Within r²SCAN+D3(BJ), a neutral Zr_i center in ZrTaSn2Se8 (P2/m, No. 10) (36 atoms/cell) is found to have a greatest distance moved by any host atom of 0.301 Å.